Calculated properties

When the TeOF + F channel of gas-phase TeOF$_{2}$ dissociation is calculated with B2GP-PLYP-D3(BJ)//ωB97X-D3(BJ) (remark: not checked against measurements), the bond dissociation energy at 0 K is 4.07 eV.

We ran ωB97M-V//ωB97X-D3(BJ) on the gas-phase dissociation GeCl3(dmp) → GeCl2(dmp) + Cl (dmp: 3-dimethylaminopropyl) (remark: not checked against measurements) and found that its bond dissociation energy at 0 K is 3.77 eV.

When the dissociation of gaseous TiI into Ti and I atoms is calculated with CCSD(T)//ωB97X-D3(BJ) (remark: not checked against measurements; includes a large, rough spin-orbit shift; a ground state's spin is unsure), the bond dissociation energy at 0 K is 2.76 eV.

We ran ωB97M-V//ωB97X-D3(BJ) on the gas-phase dissociation As(OEt)2 → As(OEt) + OEt (remark: not checked against measurements; a structure keeps a stray imaginary mode) and found that its bond dissociation energy at 0 K is 2.98 eV.

We ran B2GP-PLYP-D3(BJ)//ωB97X-D3(BJ) on the gas-phase dissociation HfCl4(NHMe2) → HfCl4 + HNMe2 (remark: not checked against measurements) and found that its bond dissociation energy at 0 K is 1.21 eV.

When the gas-phase dissociation WOS → WO + S is calculated with PBE0-D3(BJ)//ωB97X-D3(BJ) (remark: not checked against measurements; a ground state's spin is unsure), the bond dissociation energy at 0 K is 4.95 eV.

When the gas-phase dissociation Nb(NtBu)Cl3 → NbCl3 + NtBu is calculated with B2GP-PLYP-D3(BJ)//ωB97X-D3(BJ) (remark: not checked against measurements), the bond dissociation energy at 0 K is 6.13 eV.

We ran PBE0-D3(BJ)//ωB97X-D3(BJ) on the SnH$_{3}$ + CF$_{3}$ dissociation channel of the isolated SnH$_{3}$(CF$_{3}$) molecule (remark: not checked against measurements) and found that its bond dissociation energy at 0 K is 2.69 eV.

We ran ωB97M-V//ωB97X-D3(BJ) on the gas-phase dissociation Ga(EtCp)Me → Ga(EtCp) + CH3 (remark: not checked against measurements) and found that its bond dissociation energy at 0 K is 0.28 eV.

When the CF$_{2}$Cl + CF$_{3}$ dissociation channel of the isolated C$_{2}$F$_{5}$Cl molecule (parent molecule: chloropentafluoroethane) is calculated with PBE0-D3(BJ)//ωB97X-D3(BJ) (remark: not checked against measurements), the bond dissociation energy at 0 K is 3.70 eV.

When the GaCl$_{2}$(AsH$_{3}$) + Cl channel of gas-phase GaCl$_{3}$(AsH$_{3}$) dissociation is calculated with r2SCAN-D4//ωB97X-D3(BJ) (remark: not checked against measurements), the bond dissociation energy at 0 K is 4.23 eV.

We ran CCSD(T)//ωB97X-D3(BJ) on the gas-phase dissociation SiMe2F2 → SiMeF2 + CH3 (remark: not checked against measurements) and found that its bond dissociation energy at 0 K is 4.19 eV.

When the gas-phase dissociation TiClBr3 → TiBr3 + Cl is calculated with PBE0-D3(BJ)//ωB97X-D3(BJ) (remark: not checked against measurements), the bond dissociation energy at 0 K is 3.80 eV.

When the Rh(CO)$_{2}$ + CO dissociation channel of the isolated Rh(CO)$_{3}$ molecule is calculated with r2SCAN-D4//ωB97X-D3(BJ) (remark: not checked against measurements), the bond dissociation energy at 0 K is 1.59 eV.

When the gas-phase dissociation Mo(CO)2(PH3) → Mo(CO)2 + PH3 is calculated with r2SCAN-D4//ωB97X-D3(BJ) (remark: not checked against measurements; a ground state's spin is unsure), the bond dissociation energy at 0 K is 1.93 eV.

When the gas-phase dissociation Cr(OH)2 → Cr(OH) + OH is calculated with r2SCAN-D4//ωB97X-D3(BJ) (remark: not checked against measurements), the bond dissociation energy at 0 K is 4.04 eV.

When the gas-phase dissociation GaMe2(NEt2) → GaMe2 + NEt2 is calculated with ωB97M-V//ωB97X-D3(BJ) (remark: not checked against measurements), the bond dissociation energy at 0 K is 3.36 eV.

When the BH + F channel of gas-phase BHF dissociation is calculated with r2SCAN-D4//ωB97X-D3(BJ) (remark: not checked against measurements), the bond dissociation energy at 0 K is 6.81 eV.

When the gas-phase dissociation Ru(Me-amd) → Ru + Me-amd (Me-amd: N,N'-dimethylacetamidinato) is calculated with r2SCAN-D4//ωB97X-D3(BJ) (remark: not checked against measurements; a ground state's spin is unsure; an atom's spin-orbit lowering may be too small), the bond dissociation energy at 0 K is 2.70 eV.

When the Co(CO) + H channel of gas-phase CoH(CO) dissociation is calculated with PBE0-D3(BJ)//ωB97X-D3(BJ) (remark: not checked against measurements), the bond dissociation energy at 0 K is 2.99 eV.

When the gas-phase dissociation SiEt3Cl → SiEt2Cl + C2H5 is calculated with B2GP-PLYP-D3(BJ)//ωB97X-D3(BJ) (remark: not checked against measurements), the bond dissociation energy at 0 K is 3.71 eV.

When the SiH(SiH$_{3}$)$_{2}$ + H channel of gas-phase Si$_{3}$H$_{8}$ dissociation is calculated with CCSD(T)//ωB97X-D3(BJ) (remark: not checked against measurements), the bond dissociation energy at 0 K is 3.67 eV.

When the gas-phase dissociation AsH2(tBu) → AsH2 + tBu is calculated with B2GP-PLYP-D3(BJ)//ωB97X-D3(BJ) (remark: not checked against measurements), the bond dissociation energy at 0 K is 2.38 eV.

When the gas-phase dissociation SiMe3(NH2) → SiMe3 + NH2 is calculated with PBE0-D3(BJ)//ωB97X-D3(BJ) (remark: not checked against measurements), the bond dissociation energy at 0 K is 4.44 eV.

When the gas-phase dissociation HNEt2 → NEt2 + H (parent molecule: diethylamine) is calculated with PBE0-D3(BJ)//ωB97X-D3(BJ) (remark: not checked against measurements), the bond dissociation energy at 0 K is 3.78 eV.

We ran CCSD(T)//ωB97X-D3(BJ) on the gas-phase dissociation GeBr4 → GeBr3 + Br (remark: not checked against measurements) and found that its bond dissociation energy at 0 K is 3.09 eV.

We ran PBE0-D3(BJ)//ωB97X-D3(BJ) on the PH$_{2}$ + O channel of gas-phase P(O)H$_{2}$ dissociation (remark: not checked against measurements) and found that its bond dissociation energy at 0 K is 4.59 eV.

We ran CCSD(T)//ωB97X-D3(BJ) on the GaBr + Br channel of gas-phase GaBr$_{2}$ dissociation (remark: not checked against measurements) and found that its bond dissociation energy at 0 K is 1.47 eV.

We ran r2SCAN-D4//ωB97X-D3(BJ) on the gas-phase dissociation RuCpEt(CO) → RuCpEt + CO (remark: not checked against measurements) and found that its bond dissociation energy at 0 K is 2.58 eV.

When the gas-phase dissociation Hf(NHMe)(OMe)3 → Hf(NHMe)(OMe)2 + OCH3 is calculated with r2SCAN-D4//ωB97X-D3(BJ) (remark: not checked against measurements), the bond dissociation energy at 0 K is 4.85 eV.

We ran PBE0-D3(BJ)//ωB97X-D3(BJ) on the TeCl$_{3}$ + Cl channel of gas-phase TeCl$_{4}$ dissociation (remark: not checked against measurements) and found that its bond dissociation energy at 0 K is 2.47 eV.

When the gas-phase dissociation CHF2CH2 → CH2=CF2 + H (parent molecule: 2,2-difluoroethyl radical) is calculated with B2GP-PLYP-D3(BJ)//ωB97X-D3(BJ) (remark: not checked against measurements), the bond dissociation energy at 0 K is 1.51 eV.